DFT results

ordered W0.5Mo0.5Te2 in P-6m2, at 4 GPa by GW (G0W0 from PBE) => theoretical smallest direct gap 1.204 eV
ordered In0.4Ga0.6As in R3m, lattice parameters set to In2Ga3Sb5 values by HSE06+D3(BJ) => theoretical E_gap 0.00 eV [experimental value: In0.4Ga0.6As (alloy, F-43m): band gap 0.9 eV (polycrystal, direct, n-type, extrapolated to 0 K, optical absorption)]
RuCoIr2Si8 in P2/m, lattice parameters set to RuCoNi2Si8 values by LDA => average nearest-neighbour interatomic distance 2.262 Å, average Ir-site bond length (8 nearest neighbors) 2.372 Å
MnBi2Te4, two-dimensional (2D) nanosheet, +3% equibiaxial in-plane strain by PBE => largest on-site spin moment 4.250 μ_B, E_strain 11.22 meV/atom, average in-plane stress σ2D (+ tensile, − compressive) 2.500 N/m
β-MoSi2 in P6222 by PBE => lattice constant a 4.617 Å, c lattice constant 6.613 Å, ρ_calc 6.206 g/cm³, average nearest-neighbour interatomic distance 2.571 Å, minimum first-shell distance around Si 2.565 Å, maximum distance from Si to its first-shell neighbors 2.687 Å [experimental value: a = 4.613 Å (C40), density 6.29 g/cm³ (C40, hexagonal, X-ray)]
alpha-Fe by PBE => magnetization M 2.19 μB per atom [experimental value: saturation moment per atom 2.2 μB (bulk)]
MnCoPd3Ni3 in P-4m2, -1% uniaxial strain along [001] by SevenNet-l3i5 (machine-learned potential) => mean atomic volume 12.9 Å³ per atom
Ru3NiSi4 in R3 by PET-OMat-S (machine-learned potential) (remark: without LO-TO splitting) => highest optical phonon frequency at Γ 418 1/cm
La2NiAlO6 in P4/mmm by PBEsol => formation energy -2.86 eV per atom
WReS4 in P-6m2 by rev-vdW-DF2 => mean atomic volume 17.8 Å³ per atom
PtNi2 in I4/mmm, uniaxially strained by -1.6% along [110] by PBE => avg. transverse strain εT 0.654 %
Cd2Ta2O7 in Fd-3m, uniaxially strained by +3% along [110] by HSE06@PBE => theoretical smallest direct gap 3.966 eV
Sr2NbSnO6 in I4/m by PBE => mean density of states in a window of roughly ±0.2 eV centred on EF 0.183 states/eV per atom
ZrTaGe2 in P4/mmm by MACE-MPA-0 (machine-learned potential) => Voigt–Reuss–Hill shear modulus 61.93 GPa, Hill-averaged Young's modulus 161.1 GPa, elastic stiffness coefficient c11 220.2 GPa, elastic stiffness coefficient c12 153.6 GPa, elastic stiffness coefficient c13 33.54 GPa, elastic stiffness coefficient c33 328.8 GPa
Hf3N2 in R3m, -1.6% isotropic strain within the (10-10) plane by PBEsol => mean atomic volume 13.4 Å³ per atom
PbSi3C2Ge2 in P3m1 by SCAN => mean density of states in a window of roughly ±0.2 eV centred on EF 0.200 states/eV per atom
CoAg2Cu in Pmm2, at 12 GPa by r2SCAN => magnetization M 0.46 μB per atom
Sn3PtSe8 in P-3m1 by rVV10 => elastic stiffness coefficient c44 10.23 GPa, Poisson's ratio (Hill) 0.302
TaIrO4 in Pmmm by SCAN => theoretical E_gap 0.00 eV
NiCuIn in P3m1 by PBEsol => mean density of states in a window of roughly ±0.4 eV centred on EF 0.505 states/eV per atom
ordered Sc0.5In0.5N in R-3m, +1% isotropic strain within the (10-10) plane by LAK => theoretical smallest direct gap 2.963 eV
NbP in I41md, +0.8% isotropic strain within the (001) plane by PBEsol => E_strain 2.368 meV/atom, average in-plane stress (σxx + σyy)/2 (tensile > 0) 3.276 GPa
VTaO4 in I41md, +2% isotropic strain within the (001) plane by PET-OMat-S (machine-learned potential) => E_strain 10.14 meV/atom, average in-plane stress (σxx + σyy)/2 (tensile > 0) 6.907 GPa
B2 PtAl in Pm-3m by WC => mean atomic volume 14.4 Å³ per atom